Computed values

crystal	space group	system	method	remark	result
a-SiOCN containing 11 at.% H (Si40O40N18C10H14 cell)	-	reaction Si-N + HF → Si-F + H-N of one molecule with one Si-N bond, at one 1.73 Å bond picked for a low transition state, with the attacked Si bonded to 2 O, 1 N and 1 C, and the leaving N to 3 Si at angles of 107° and 135° to the bond	transition-state theory on r²SCAN+rVV10	not checked against measurements; the glass is a bond-switching model; the highest of 2 saddles; rough, as the saddle's unstable mode wasn't resolved; the attacked bond doesn't fully break; no tunnelling or back reaction	log10 of the pre-exponential factor in s⁻¹ at 25 °C, including the zero-point contribution 11.2; lg k at 400 °C (rate constant k in s⁻¹, reactant molecule already beside the bond) 6.6; log₁₀ k_eff (effective rate per bond in s⁻¹, equilibrium with 1 bar gas, 400 °C) 4.2; log10 of the pre-exponential factor in s⁻¹ at 400 °C, including the zero-point contribution 11.6; lg k at 900 °C (rate constant k in s⁻¹, reactant molecule already beside the bond) 8.8; log₁₀ k_eff (effective rate per bond in s⁻¹, equilibrium with 1 bar gas, 900 °C) 4.6
pristine RuAl(110)	-	F atom (bonded to Ti) of intact adsorbed TiF4, coverage 1.00 per nm²	r²SCAN+rVV10	-	bond length d(F-Ti) 1.77 Å; height above the topmost non-hydrogen atom of the adsorbate-free surface 3.3 Å
gas-phase dissociative ionization e⁻ + AlMe2(dmae) → AlMe(dmae)⁺ + CH3 + 2 e⁻	-	dmae: 2-dimethylaminoethoxo	PBE0-D3(BJ)//ωB97X-D3(BJ)	not checked against measurements	Eth (thermochemical, 0 K) 8.49 eV
gas-phase ion-pair formation e⁻ + SnF4(py) → SnF4⁻ + pyridine⁺ + e⁻	-	py: pyridine	ωB97M-V//ωB97X-D3(BJ)	not checked against measurements	Eth (thermochemical, 0 K) 7.94 eV
CH3NC(ads) on Co(0001)	-	-	rev-vdW-DF2	-	total net Bader charge summed over the adsorbate atoms -0.37 e; Δφ on adsorption at 0.85 nm² per adsorbate -0.61 eV; highest harmonic wavenumber of the adsorbate 3015 cm⁻¹
BAs	F-43m	(112) APB, mean of two inequivalent boundaries	PBEsol on r²SCAN geometries	not checked against measurements	fault energy per unit area 691 mJ/m²
gaseous BCl2(OMe)	-	name: dichloro(methoxy)borane	B2GP-PLYP-D3(BJ)//ωB97X-D3(BJ)	not checked against measurements	vertical IE 11.48 eV; AIE 10.93 eV
amorphous SiO2 with 4.1 Si-CH3 groups/nm²	-	B atom (in BCl2; bonded to 2 Cl, and to C of the surface) of reacted BCl3 (split into CH3BCl2 (with CH3 from the slab, with no bond to the surface) and Cl (on Si)), coverage 0.69 per nm²	r²SCAN ΔSCF on r²SCAN+rVV10 geometries	its lab check passed, but had no case like this; one small patch, and a learned potential made the glass; other products may be lower	EB(B 1s) (adsorbate-free surface E_vac = 0, calibrated to one experimental line) 197.68 eV
amorphous indium gallium zinc oxide with an atomic ratio of In:Ga:Zn = 1:3:6	-	Zn atom (bonded to 4 O; 3.49 Å from the defect) at interstitial H (charge -1; as H on metal; nearest metals Zn at 1.6 Å, Zn at 1.6 Å, In at 2.7 Å, Zn at 3.1 Å and Zn at 3.2 Å)	LAK on r²SCAN geometries	such values missed their lab check; a learned potential made the glass; usually not the lowest form at this charge; includes a lasting rearrangement of the glass	⁶⁷Zn NMR quadrupolar coupling parameter C_Q -20.6 MHz
Si	-	C–N defect pair (C_i–N_i), charge -1, Cs symmetry, local vibrational mode: the 5th highest of 6, mostly of atoms other than the defect's N and C	DFT (r2SCAN)	-	ω_harm 591 cm⁻¹; harmonic LVM frequency (defect nitrogen as ¹⁵N instead of ¹⁴N) 590 cm⁻¹
amorphous TiO2 with 4.1 OH per nm²	-	reaction O-[C5H13O2Si]* + Hf(NMe2)4 → O-Hf(NMe2)3* + [C5H13O2Si]NMe2* (Hf(NMe2)4 = tetrakis(dimethylamido)hafnium) at a full inhibitor layer of trimethoxy(propyl)silane (bound by Si(nPr)(OMe)3 + H* → SiC5H13O2* + CH4O; 2.0 per nm²), less one molecule per cell,, 1.46 nm² cell	HSE06-D3(BJ)//r²SCAN+rVV10	not checked against measurements; one patch of a glass that a learned potential made; other bonds change too	adsorbed-product state energy with respect to the isolated reactants -0.69 eV
monoclinic HfO2	P21/c	In on Hf's site, net spin 1 μB at charge 0 and 0 μB at charge -1	hybrid DFT (HSE06)	the same atoms are lower as another defect; such values missed their lab check	effective phonon energy ħΩ in charge state 0, along the 0/-1 configuration coordinate 28 meV; energy released on relaxing charge state -1 from the equilibrium geometry of charge state 0 to its own 1.49 eV; Huang–Rhys S of the final charge state -1 after a vertical transition at the geometry of charge state 0 41; effective phonon energy ħΩ in charge state -1, along the 0/-1 configuration coordinate 32 meV; emission FWHM at 0 K for electron capture in charge state 0 0.62 eV